Calculated properties

Calculations on the aqueous species WF(OH)₄(H₂O)⁻ (octahedral structure, 2S + 1 = 3) with ωB97M-V/SMD//B3LYP-D4 with no outer waters yield a Wiberg bond order of the W–F bond of 0.43, a smallest WBI between W and coordinated OH⁻ of 0.56, a highest Wiberg bond index (WBI) between W and a hydroxide ligand of 0.81 and a W–OH₂ bond order (Wiberg) of 0.24.